DFT results

Task: estimate the HSE06 result for an In atom occupying a Ga lattice site in hexagonal titanium nickel gallium nitride Ti4NiGaN2 (space group P-6m2, No. 187) (substitution level 1/4).
Answer: substitution energy 0.78 eV

Task: estimate the optB88-vdW result for a Bi atom occupying a Sn lattice site in tetragonal strontium nickel tin arsenide Sr2Ni4SnAs3 (space group P-4m2, No. 115) (substitution level 1/4) (remark: doubtful: it includes the strain energy of another functional's geometry).
Answer: substitution energy 0.57 eV